PET-OMat-S (machine-learned potential) gives MgCd4Te2Se3 in P1 a polycrystalline shear modulus in the Voigt-Reuss-Hill approximation of 14.55 GPa, a polycrystalline Young's modulus (Hill) of 38.92 GPa, a νH of 0.337, a longitudinal sound velocity vl (polycrystalline) of 3.428 km s⁻¹, a polycrystalline transverse sound velocity of 1.699 km s⁻¹ and a Debye temperature from elastic wave velocities of 179.2 K.

PET-OMAD-S+D3(BJ) (machine-learned potential) gives Li2Ag2TiS4 in I-42m a polycrystalline shear modulus in the Voigt-Reuss-Hill approximation of 18.54 GPa, a polycrystalline Young's modulus (Hill) of 47.60 GPa, an elastic stiffness constant C11 of 97.63 GPa, an elastic stiffness constant C12 of 37.74 GPa, an elastic stiffness constant C13 of 25.53 GPa and an elastic stiffness constant C33 of 28.97 GPa.

MACE-MPA-0 (machine-learned potential) gives Al2Ga3P3Se3 in Pm a polycrystalline shear modulus in the Voigt-Reuss-Hill approximation of 29.71 GPa, a polycrystalline Young's modulus (Hill) of 75.54 GPa, a Γ-point frequency of the computational cell's topmost phonon branch of 415.5 cm⁻¹, a Ga5P3Se3–Al5P3Se3 mixing energy (Pmm2 endmembers as reference) of -4.222 meV atom⁻¹, a νH of 0.271 and a longitudinal sound velocity vl (polycrystalline) of 4.934 km s⁻¹.

PET-OMat-S (machine-learned potential) predicts that Ga7PAs5Sb in R3m has a polycrystalline shear modulus in the Voigt-Reuss-Hill approximation of 36.36 GPa, a polycrystalline Young's modulus (Hill) of 90.19 GPa, an elastic stiffness constant C11 of 110.8 GPa, an elastic stiffness constant C12 of 33.67 GPa, an elastic stiffness constant C13 of 27.60 GPa and an elastic stiffness constant C33 of 121.4 GPa.